First-principles data

Formula, Space group, Case, Theory, Remark, Result
"amorphous SiO2 of ordinary density, built by bond switching", -, "one H2O molecule, at one cell's bottleneck, in a ring of 8 Si and 8 O atoms, centred 2.4 Å from the nearest atom of the undisturbed glass, closest contact H to O 1.85 Å", r2SCAN+rVV10, not checked against measurements; the glass is a bond-switching model, "activation energy for permeation, from the gas phase to the top of the easiest path through the glass -0.03 eV; activation energy for diffusion, from the most stable site to the top of the easiest path through the glass 0.53 eV; ZPE correction to the activation energy of permeation 0.09 eV"
gaseous Rh(dmae)2⁻, -, anion of: bis(2-dimethylaminoethoxo)rhodium, ωB97M-V//ωB97X-D3(BJ), -, multiplicity of the electronic ground state 1
HCN(a) → CN(a) + H(a) on HfN(100)-Hf/N, -, -, r2SCAN+rVV10//rev-vdW-DF2, the same calculation in rev-vdW-DF2 missed its lab check; the program warned about an electronic state, barrier height from the adsorbed reactant to the transition state 0.84 eV
amorphous InGaZnO4 (cooled at 3 K/ps), -, "Zn atom (with a share of the trapped electrons; neighbours O at 1.95, 1.96 and 2.10 Å; nearest metal In at 2.49 Å; 3.08 Å from the defect) at interstitial H (charge -1; as a hydroxyl; nearest metals Ga at 2.3 Å, Zn at 2.5 Å, Zn at 2.6 Å, In at 3.0 Å and Zn at 3.1 Å)", HSE06 ΔSCF on r2SCAN geometries, "not checked against measurements; a learned potential made the glass; it may ionize in a larger cell; metals trap two of the electrons, and in HSE06 such forms are almost never as stable as charge +1; without the cell's charged background, about 0.2 eV higher per unit of positive charge", XPS chemical shift ΔE_b of the Zn 2p level relative to its mean in the defect-free film -0.12 eV
CH3CCH adsorbed on Al/Co-terminated CoAl(110), -, -, detailed balance with unit sticking on RPBE//rev-vdW-DF2, the same calculation in rev-vdW-DF2 missed its lab check on binding energies, log10(k_des/s⁻¹) at 200 °C -3.0; log10(k_des/s⁻¹) at 300 °C 0.5; log10(k_des/s⁻¹) at 400 °C 3.0
gas-phase protolysis WH2Cp2 + N2H4 → WH2(NH2NH)Cp + CpH, -, -, transition-state theory with Eckart tunneling on PBE0-D3(BJ)//ωB97X-D3(BJ), the same calculation in ωB97M-V missed its lab check on rates, log10 of the high-pressure-limit rate constant (cm³ molecule⁻¹ s⁻¹) at 100 °C -34.9; log10 of the high-pressure-limit rate constant (cm³ molecule⁻¹ s⁻¹) at 200 °C -30.6; log10 of the high-pressure-limit rate constant (cm³ molecule⁻¹ s⁻¹) at 300 °C -27.7; log10 of the high-pressure-limit rate constant (cm³ molecule⁻¹ s⁻¹) at 400 °C -25.7
adsorbate-free Au(111) surface, -, "ordered monolayer of the phosphonic acid C8H19O3P (R-PO(OH)2 → RPO3H* + ½ H2, R = octyl), 1-molecule cell, 3.43 molecules/nm²", rev-vdW-DF2, without the herringbone reconstruction, number of tail bonds in the gauche conformation 0 per cell; avg. no. of bonds to substrate 2 per molecule; average O–Au bond length (molecule–surface) 2.28 angstrom
the gas-phase reaction Pt(MeCp)(CH3)3 → Pt(MeCp)(CH2)(CH3) + CH4, -, -, optB88-vdW//PBE0-D3(BJ), not checked against measurements, reaction enthalpy at 298 K 73.2 kJ/mol
Ag, Fm-3m, "cleavage on the (110) plane, cut between atomic planes 1.45 Å apart", RPBE on rescaled r2SCAN geometries, not checked against measurements, "relaxed cleavage energy (sum over both faces, 1×1 cell) 1.333 J m⁻²; unrelaxed work of separation (both surfaces combined) 1.369 J m⁻²; critical stress σ_c for rigid cleavage, estimated at the r²SCAN peak-stress opening 8.78 GPa"
the gas-phase dissociation AsMe2(NCO)⁻ (in loosely held pieces) → AsMe(NCO) + CH3⁻, -, -, ωB97M-V//ωB97X-D3(BJ), not checked against measurements, dissociation energy D_0 3.05 eV
C₂H₆ on Si/Ti-terminated Ti₅Si₃(0001), -, -, RPBE//rev-vdW-DF2, the same calculation in rev-vdW-DF2 missed its lab check; the program warned about an electronic state, "adsorption energy, with more negative values meaning stronger binding 0.12 eV; E_form using CH₄ gas and H₂ gas as references 0.95 eV"
added fluorine atom in amorphous Ta₂N, -, "one simulation box, in the deepest energy well, surrounded by Ta at 2.15, 2.19 and 2.26 Å", r2SCAN meta-GGA, a learned potential made the glass, Bader atomic charge q(F) -0.82 e; approximate V̄_F per atom 3.7 Å3; largest shift in a host atom's position (one tantalum atom) 0.23 angstrom
bond scission of adsorbed CH₃CC that gives CH₂CC* and H* on molybdenum (110), -, -, harmonic transition-state theory on optB88-vdW//rev-vdW-DF2, the same calculation in rev-vdW-DF2 missed its lab check on barriers, "decadic logarithm of the forward rate coefficient in s⁻¹ at 200 °C 6.0; decadic logarithm of the forward rate coefficient in s⁻¹ at 300 °C 7.2; decadic logarithm of the forward rate coefficient in s⁻¹ at 400 °C 8.0; common logarithm of the rate constant of the back reaction in s⁻¹ per site, at 300 °C and unit coverages 7.9"
Co(0001) with adsorbed CH₃I, -, -, rev-vdW-DF2, -, "shortest I-Co distance (adsorbate I, surface Co) 2.62 angstrom; C–H bond length in the adsorbate 1.09 angstrom; C–I bond length in the adsorbate 2.23 angstrom"
Si₀.₅Ge₀.₅(100)-(2×1):H surface with one H bonded to each dimer atom, -, "recoil ejection of GeH from the surface, kick 25° from the outward normal at a random open azimuth to the group GeH as a whole, which has 2 Ge-Ge and 1 Ge-Si bonds to the surface and whose Ge lies 1.45 Å below the highest atom, 1.22 nm² cell at 0 K, one trajectory after a recoil of 8.49 eV", r2SCAN molecular dynamics, -, change in potential energy ΔU at t = 156.62 fs 6.50 eV; change in potential energy ΔU at t = 196.4 fs 6.53 eV
I⁻ production by DEA to gas-phase CI₄ with CI₃ as the neutral fragment, -, -, r2SCAN-D4//ωB97X-D3(BJ), not checked against measurements, thermochemical threshold E_th(0 K) -1.68 eV